Computed values

With PBEsol, we obtain for H diffusion along the Σ5 (310)[001] symmetric tilt grain boundary in fcc Cu (remark: the same calculation in r2SCAN missed its lab check) a relative stability of substitutional H (energy above the lowest-energy H state there) of 0.62 eV and an energy of interstitial H above the most favourable H configuration there of 0.00 eV.